B2GP-PLYP-D3(BJ)//ωB97X-D3(BJ) run on gas-phase dissociative ionization e⁻ + EtNH2 → CH2NH2 + CH3⁺ + 2 e⁻, parent molecule: ethylamine (remark: this method's mean absolute error is over its lab check's limit) finished: thermodynamic energy threshold E_thr at 0 K = 13.14 eV
PBE0-D3(BJ)//ωB97X-D3(BJ) run on the gas-phase dissociation Fe(iPr-amd) → Fe + iPr-amd, iPr-amd: N,N'-diisopropylacetamidinato (remark: not checked against measurements; a ground state's spin is unsure) finished: bond dissociation energy D_0 = 2.93 eV
PBEsol ΔSCF on r2SCAN+rVV10 geometries run on AlN(0001), with OH on three in four of the top Al atoms and H2O on the rest, Cl atom (no bond to the surface; accepting 3 H bonds from O) of reacted HfCl4 (split into Cl3Hf (on O) and Cl (with no bond to the surface)), coverage 1.00 per nm² (remark: not checked against measurements; the slab has an unscreened polarization field; the surface is metastable, as it has a lower form; other products may be lower) finished: Cl 2p3/2 binding energy shift relative to Cl bonded to Hf in gas-phase HfCl4 = -3.89 eV
GGA-PBEsol run on perovskite-phase SrTiO3 with Ca occupying 4 of the Sr sites in 8 formula units, one quasi-random cell, (001) film at 0% biaxial strain, space group Pm, pseudocubic axes a ≤ b, single domain at 0 K and fixed strain (remark: the same calculation in r2SCAN+rVV10 missed its lab check; the perovskite cell's tilts and polarity may come from its cation order; for one orientation of the dopants; the cell is polar, so this may be a frozen ferroelectric's response; omits the quantum motion that keeps real SrTiO3 non-polar) finished: lowest principal static dielectric constant = 46.9, intermediate principal static dielectric constant = 172, max. principal static k-value = 219